Calculations on an In atom (neighbours O at 2.03, 2.08, 2.12, 2.12 and 2.25 Å; nearest metal Ga at 3.00 Å; 2.3 Å from the defect) at an O vacancy (charge +2; the missing O was bonded to 3 In; nearest metals In at 2.3 Å, In at 2.5 Å, In at 2.7 Å, Ga at 3.3 Å and Ga at 3.9 Å) in amorphous In-Ga-Zn-O (In:Ga:Zn = 1:2:1) with r2SCAN (remark: such values missed their lab check, which had only other elements; a learned potential made the glass) yield a quadrupole coupling C_Q of ¹¹⁵In of 314 MHz and a field-gradient asymmetry η of 0.63.

Calculations on a Cl atom (in ClSi; bonded to Si) of the adsorbed product of the step O-H* + (O)2SiCl2* → (O)3SiCl* + HCl (earlier: SiCl4 binds at O-H and loses Cl as HCl, then the grafted group loses Cl as HCl to another O-H) on amorphous SiO2 with 4.1 OH per nm² (coverage 0.69 per nm²) with r2SCAN on r2SCAN+rVV10 geometries (remark: one small patch, and a learned potential made the glass; the surface is metastable, as it has a lower form; the product may have lower forms) yield a Bader charge of Cl (ground state) of -0.76 e, a Bader charge of Cl (with the core hole, counting its charge) of 0.05 e and an adsorbate's gain of Bader electrons with the core hole (which overstates the charge transfer) of 0.19.

Calculations on the reaction Ru(tmm)(CO)3 → Ru(tmm)(CO)2* + CO (Ru(tmm)(CO)3 = tricarbonyl(trimethylenemethane)ruthenium) at a full inhibitor layer of bis(dimethylamino)dimethylsilane (bound by SiMe2(NMe2)2 + H* → SiC4H12N* + C2H7N; 2.0 per nm²) on amorphous TiO2 surface with an OH density of 4.1 nm⁻² (1.46 nm² cell, gas at 10 Pa) with transition-state theory on HSE06-D3(BJ)//r2SCAN+rVV10 (remark: not checked against measurements; one patch of a glass that a learned potential made; with estimated vibrations) yield a log10 of the net rate per site in s⁻¹, ignoring competing reactions (150 °C) of -18.2, a log10 of the net rate per site in s⁻¹, ignoring competing reactions (250 °C) of -14.9 and a log10 of the net rate per site in s⁻¹, ignoring competing reactions (350 °C) of -12.6.

Calculations on a free-standing (-111) slab of monoclinic (P21/c) Hf0.5Zr0.5O2 with 6 cation layers (Hf and Zr in alternate planes, bare, doped with 2 Gd for Hf and 1 O vacancy per 44 Å² cell, dopants in the middle layers) with r2SCAN on r2SCAN+rVV10 geometries (remark: not checked against measurements) yield a solution energy (taking up bixbyite Gd2O3 and giving off monoclinic HfO2) of 0.753 eV per Gd and a magnitude of the change on doping in the vacuum-level step of 0.49 eV.

Calculations on an O atom (bonded to 2 Ga and 1 Zn at 1.86 to 1.92 Å) in amorphous phase of InGaZnO4 (270 K/ps quench) (defect-free, quenched sample 6) with r2SCAN with semicore states (remark: such values missed their lab check; a learned potential made the glass) yield a quadrupole coupling C_Q of ¹⁷O of 4.47 MHz.

With r2SCAN+rVV10, we obtain for one Cl2 molecule in amorphous Si4O5N2 (at one cell's bottleneck, in a ring of 8 Si, 4 N and 4 O atoms, centred 1.91 Å from the nearest atom of the undisturbed glass, closest contact Cl to O 2.50 Å) (remark: a learned potential made the glass; for the intact gas, which may also react with the glass) a length of the hop over the barrier of 5.3 Å, a largest net move of an atom of the glass in the hop over the barrier of 0.7 Å, a barrier of that single hop from its shallower side (at coarser settings) of 1.96 eV and a barrier of that single hop from its deeper side (at coarser settings) of 3.99 eV.

With HSE06, we obtain for interstitial O near the a-HfO2/a-InGaZn4O7 interface (3.1 Å into the amorphous InGaZn4O7 from interface 1, bonded to 1 Ga + 1 In + 2 Zn at charge 0, bonded to 1 Ga + 1 In + 2 Zn at charge -2) (remark: one site in one model; a metastable level; the glass itself may hold the carrier; includes a wider rearrangement of the stack; this method missed its lab check) a transition level above valence band of amorphous HfO2 (-1/-2) of 1.34 eV and a transition level below conduction band of amorphous HfO2 (-1/-2) of 4.21 eV.

Calculations on the reaction O(surface) + 2 HCl(g) → 2 Cl(surface) + H2O(g) on initially bare wurtzite-structure ZnO(10-10) in which each of 3.0 O per nm² has been replaced by 2 Cl (1.34 nm² cell) with HSE06//r2SCAN+rVV10 (remark: not checked against measurements; a rebuilt layer, which a real surface needn't reach) yield a mean reaction energy (from zero up to this coverage) of -2.37 eV and a mean reaction energy (from 1.5 per nm² up to this coverage) of -2.49 eV.

With LDA, we obtain for the perovskite compound LaScO3 (stress-free, space group Pnma, pseudocubic axes a ≤ b ≤ c, single domain at 0 K and fixed strain) a lowest principal static permittivity of 28.1, a middle principal static permittivity of 30.5 and a highest principal static permittivity of 30.6.

Calculations on wurtzite-type GaN with calcium substituted on 8.33% and silicon on 8.33% of the cation sites ((0001) film at -2% biaxial strain, one quasi-random Ga40Ca4Si4N48 cell) with r2SCAN+rVV10 (remark: not checked against measurements) yield a longitudinal sound speed along c at open circuit of 8.19 km/s.

Calculations on the etch step (*Si)SiH3 + HF(g) + H2O(g) → *SiH + H2O(g) + SiH3F(g) (HF breaking the last Si-Si back bond, with H2O as the proton's relay) on Si(111), with one H on each top Si atom (1.15 nm² cell) with HSE06-D3(BJ)//r2SCAN+rVV10 with a ωB97M-V cluster correction (remark: r2SCAN+rVV10 missed its lab check on barriers) yield an activation barrier (from the adsorbed state) of 1.36 eV, a transition-state energy (relative to the separated reactants) of 0.73 eV and a reverse barrier (from the adsorbed products) of 2.12 eV.

With r2SCAN ΔSCF on r2SCAN+rVV10 geometries, we obtain for a C atom (bonded to 3 H and C) of intact adsorbed EtSH on bare Pnma-NiSi(010) (shortest cell edge along b) (coverage 0.89 per nm²) (remark: not checked against measurements; the thin slab distorts; the surface is metastable, as it has a lower form; at best metastable, as a reacted form is lower) an initial-state part of the C 1s shift (relative to C bonded to 3 H and C in gaseous EtSH, after adding the adsorbate-free surface's work function) of 0.84 eV.

Calculations on the gas-phase dissociative ionization e⁻ + PtCl(CO)2 → PtCl(CO)⁺ + CO + 2 e⁻ with PBE0-D3(BJ)//ωB97X-D3(BJ) (remark: not checked against measurements) yield a thermochemical threshold energy at 0 K of 11.01 eV.

Calculations on gaseous CoH(CO)2 (name: dicarbonylhydridocobalt) with B2GP-PLYP-D3(BJ)//ωB97X-D3(BJ) (remark: not checked against measurements; the double hybrid and the other functionals disagree; spin-contaminated) yield an adiabatic electron affinity of 0.46 eV and an anion vertical detachment energy of 1.18 eV.

With ωB97M-V/SMD//B3LYP-D4, we obtain for aqueous Ge-Si oxidation by CH3CO3H (SiGe cluster model: GeH(SiH3)F-SiH3) (3 further explicit waters, etchant at 1 mol/L, multistep oxidation) (remark: this method missed its lab check; ωB97M-V's barriers for Ge and SiGe are far above those from measured etch rates) a gas-phase electronic part of the Gibbs energy barrier at 25 °C of 21.7 kJ/mol, a continuum solvation part of the Gibbs energy barrier at 25 °C of 9.1 kJ/mol, a zero-point part of the Gibbs energy barrier at 25 °C of 2.2 kJ/mol, a thermal enthalpy part of the Gibbs energy barrier at 25 °C of -1.7 kJ/mol and an entropic (-TΔS) part of the Gibbs energy barrier at 25 °C of 57.4 kJ/mol.

With HSE06 on r2SCAN geometries, we obtain for slip by 1/3[-1100] on (0001) in SiC [P63mc] (4H polytype, in the glide set, with 2×10²⁰ free electrons per cm³) (remark: not checked against measurements) a unstable stacking fault energy (relaxed only along the normal) of 3167 mJ/m² and a fault energy after the whole slip (relaxed only along the normal) of -2.7 mJ/m².